Computed values

Crystal  Symmetry  System  Functional  Remark  Result  lab value
ordered In0.5Al1.5O3  R3  -  WC  -  harmonic mean of the directional hole effective masses 2.058 m_0  -
YSc3O6  R3  +2.4% uniaxial strain along [0001]  DFT-PBEsol  doubtful  harmonic mean of the directional hole effective masses 2.041 m_0  -
KNaZn2F6  Fm-3m  uniaxial strain ∥ [001]: -3%  DFT-PBE  -  harmonic mean of the directional hole effective masses 1.110 m_0; E(ε) − E(0) 4.608 meV per atom; longitudinal stress in uniaxial tension (+) or compression (−) -3.451 GPa  -
Al3AsSb2  P3m1  -  DFT-r2SCAN  -  harmonic mean of the directional hole effective masses 0.219 m_0  -
GeO (germanium monoxide)  Pmn21  -  DFT (LDA)  -  harmonic mean of the directional hole effective masses 0.422 m_0  -
K2Zn3P2Br2  Ima2  -  RPBE  -  harmonic mean of the directional hole effective masses 1.194 m_0  -
Mg5HgSTe2Se3  Cm  +2.4% biaxial strain in the (100) plane, other dimensions held  DFT-PBEsol  -  harmonic mean of the directional hole effective masses 0.398 m_0; E(ε) − E(0) 9.367 meV per atom; avg. in-plane stress (+ = tension) 2.150 GPa  -
Hf2ZrTiS8  P2/m  -  PBE+D3(BJ)  -  harmonic mean of the directional hole effective masses 0.563 m_0  -
Ga2TeSe  P-6m2  P-6m2 order with 5% unlike pairs  vdW-DF-C09  -  harmonic mean of the directional hole effective masses 0.126 m_0  -
SnZnS2  P-6m2  at 0.5 GPa  DFT (LDA)  -  harmonic mean of the directional hole effective masses 1.125 m_0  -
BiAlO3  R-3c  -  DFT-PBE  -  harmonic mean of the directional hole effective masses 1.041 m_0  -
Zn2CdGa2GeO8  Cm  uniaxial strain ∥ [010]: -1.5%  WC  doubtful  harmonic mean of the directional hole effective masses 2.187 m_0  -
orthorhombic ruthenium sesquisilicide  -  applied [001]–[100] shear of +3.6%  DFT-PBEsol  -  harmonic mean of the directional hole effective masses 0.271 m_0; E(ε) − E(0) 5.840 meV per atom; shear stress component 3.788 GPa  unstrained Ru2Si3 (orthorhombic, Pbcn): hole mass 7.5 m_e (derived from temperature dependence of transport, Hall mobility and Seebeck)
CsGeI2Br  Pmmm  under biaxial strain of +1% in the (001) plane  DFT-r2SCAN  -  harmonic mean of the directional hole effective masses 0.351 m_0; E(ε) − E(0) 0.983 meV per atom; avg. in-plane stress (+ = tension) 0.418 GPa  -
SrHfO3 (strontium hafnate)  Pm-3m  at 20 GPa  GLLB-SC  doubtful  harmonic mean of the directional hole effective masses 1.447 m_0  -
Sr3HfZr2O9  P4/mmm  uniaxial strain ∥ [001]: +2%  rev-vdW-DF2  -  harmonic mean of the directional hole effective masses 1.268 m_0  -